RbNa2SbO4 in I222, No. 23 | DFT (PBEsol) | effective mass of electrons: 0.44 m_e
Pd4AgSn in C2/m, No. 12, (100) facet, 12.6 Å slab | DFT (r2SCAN) | DOS within ~0.2 eV of EF: 0.423 states/eV per atom
YCuMnGe2 in I-4m2, No. 119, neutral germanium on the copper site, 25-atom cell, μi = μi(pure element) | DFT (PBEsol) | E_form: 0.77 eV
YAlO3 in Pmc21, No. 26, (110) facet, 11.8 Å slab | N12 | electron affinity χ: 2.02 eV
Au4InSn2 in Pbam, Zn substituting for In, 1 in 4 | DFT (PBEsol) (remark: doubtful) | DOS within ~0.4 eV of EF: 0.322 states/eV per atom
Ti3RhIr8 in P2/m | DFT (PBEsol) | mean atomic volume: 14.0 Å³ per atom
Cu2HgSiS2Se2 in Fmm2, No. 42, (110) facet, 11.1 Å slab | DFT (r2SCAN) | mean distance to the closest neighbouring atom: 2.276 Å | z_max − z_min of the slab's atomic positions: 10.86 Å | minimum interatomic distance: 2.049 Å
La5GaAl2 in I4/mcm, No. 140 | hybrid DFT (HSE06) | DOS within ~0.4 eV of EF: 0.811 states/eV per atom
Sc6S5 in C2/m, (110) surface, 15.5 Å film | hybrid DFT (HSE06) | DOS within ~0.2 eV of EF: 0.440 states/eV per atom
B4P3As in P3m1 | hybrid DFT (HSE06) | formation energy per atom: -0.37 eV per atom
SnZrCl6 in R-3, No. 148, neutral zirconium vacancy defect, calculated in a cell of 32 atoms | DFT (r2SCAN) | highest spin magnetic moment among all atomic sites: 0.245 μB
LiGaO2 in I-42d, No. 122, neutral lithium vacancy defect, calculated in a cell of 32 atoms | HSEsol | calculated widest DOS gap near the Fermi level EF: 3.738 eV | calculated E_gap (HOMO-LUMO): 0.000 eV | total magnetic moment per cell: 1 μB | highest spin magnetic moment among all atomic sites: 0.245 μB; vs experimental value: undoped LiGaO2 (orthorhombic, Pna21): band gap 5.6 eV
NbTi5O12 in C2/m, neutral Ti vacancy (site 3 of 3), 36-atom cell, from the pure elements | hybrid DFT (HSE06) (remark: doubtful: it includes the strain energy of another functional's geometry) | E_form: 10.71 eV
TiVW4N6 in Pm, No. 6, neutral nitrogen vacancy defect (site 1 of 6), 24-atom cell, μi = μi(pure element) | r2SCAN+SOC (remark: doubtful: it includes the strain energy of another functional's geometry) | E_form: 1.50 eV
Y2Ni3IrGe4 in P-4m2, neutral Ge-on-Ni antisite (4-fold site), 30-atom cell, from the pure elements | DFT (r2SCAN) | E_form: 1.44 eV
Ca3Au2Ga7 in C2/m, No. 12, neutral calcium self-interstitial, calculated in a cell of 36 atoms | DFT (r2SCAN) | DOS within ~0.4 eV of EF: 0.313 states/eV per atom
LaAuBi in P63/mmc, No. 194, indium on the gold site, 1/12 substitution | DFT (PBEsol) | substitutional energy: 1.30 eV
MgZn2Se3 in I-4m2 | DFT (PBEsol) | hole eff. mass (directional harmonic avg.): 0.302 m_e | Hill-averaged shear modulus GH: 22.36 GPa | Young's modulus E in the Hill approximation: 59.49 GPa | stiffness matrix element C11: 96.74 GPa | stiffness matrix element C12: 29.04 GPa
NbVO5 in Pnma, No. 62, manganese on the niobium site, 1/4 substitution | hybrid DFT (HSE06) | calculated widest DOS gap near the Fermi level EF: 1.387 eV | calculated E_gap (HOMO-LUMO): 1.097 eV | total magnetic moment per cell: 2 μB | highest spin magnetic moment among all atomic sites: 2.620 μB
HfTi3Pd2 in P4mm, No. 99 | hybrid DFT (HSE06) (remark: doubtful: it includes the strain energy of another functional's geometry) | formation energy per atom: -0.51 eV per atom
Au2Cu3InSn6 in R-3, No. 148, (11-20) facet, 11.2 Å slab | hybrid DFT (HSE06) (remark: doubtful: it includes the strain energy of another functional's geometry) | surface energy γ: 0.57 J/m2
Na2ScAgF6 in R3 | DD-RSH-CAM | calculated widest DOS gap near the Fermi level EF: 9.142 eV | calculated E_gap (HOMO-LUMO): 9.142 eV
imiterite (Ag2HgS2) in P21/c, (010) surface, 3.9 Å film | PBEsol+D3(BJ) | electron affinity χ: 3.74 eV
InGa4Al3As8 in Pm, No. 6, mercury on the aluminum site (site 1 of 3), 1/6 substitution | PBEsol+D3(BJ) | calculated E_gap (HOMO-LUMO): 0.000 eV